RuO adsorbed on O-precovered Ru(0001) with 7.9 O atoms per nm², A = 1.02 nm² by rev-vdW-DF2 (remark: this method missed its lab check on clean surfaces) -> E_form (ref. Ru(s), H2O(g), H2(g)) 2.53 eV, adsorption energy difference from the bare surface (positive if weaker) 1.31 eV
zinc-blende Si0.5Ge0.5 in F-43m, cubic, C interstitial, chemically ordered alloy, total spin moment of 0 μ_B in the 0 charge state and 1 μ_B in the -1 charge state by HISS (remark: this method missed its lab check) -> charge-state transition level (-1/0) referenced to the VBM 1.06 eV, charge-state transition level (-1/0) under the CBM 0.29 eV
surface reaction Ta(CH3)(NH)Cl2(a) → Ta(CH3)NCl2(a) + H(a) on the N termination of ε-TaN(10-11) by r2SCAN+rVV10//rev-vdW-DF2 (remark: this method puts whole depositions too far uphill) -> ΔEr (each adsorbed species calculated separately) -0.75 eV
5-layer stack of WSe2 in AbA BcB CaC AcA CbC stacking, site order: bottom to top, uppercase = anion by DFT-LDA (remark: not checked against measurements) -> Δz between the facing atomic planes of layers 1 and 2 (bottom layer = 1) 3.079 angstrom, Δz between the facing atomic planes of layers 2 and 3 (bottom layer = 1) 3.087 angstrom, Δz between the facing atomic planes of layers 3 and 4 (bottom layer = 1) 3.071 angstrom, Δz between the facing atomic planes of layers 4 and 5 (bottom layer = 1) 3.082 angstrom